Simulation summary

Task: estimate the HSE06 result for As_Ga in zinc-blende gallium(III) phosphide (charge -1, spin 1/2, about C3v symmetry, nucleus: P with 4 Ga at 2.35 to 2.36 Å, 5.39 Å from the atom with the most spin, mean of 3 alike) (remark: the isotropic part lacks core polarization).
Answer: smallest-magnitude principal value of the ³¹P hyperfine tensor 45.7 MHz, ³¹P principal hyperfine coupling constant (intermediate in magnitude) 47.0 MHz and ³¹P HFC Azz (principal value of largest magnitude) 55.8 MHz

Q: What does HSE06 give for the (V_P + Si_In) complex in cubic indium(III) phosphide in F-43m (charge +1, spin 1/2, about Cs symmetry, nucleus: P with 4 In at 2.55 to 2.57 Å, 6.27 Å from the atom with the most spin) (remark: the isotropic part lacks core polarization)?
A: The smallest-magnitude principal value of the ³¹P hyperfine tensor is 22.8 MHz, the ³¹P principal hyperfine coupling constant (intermediate in magnitude) is 23.3 MHz and the ³¹P HFC Azz (principal value of largest magnitude) is 41.7 MHz.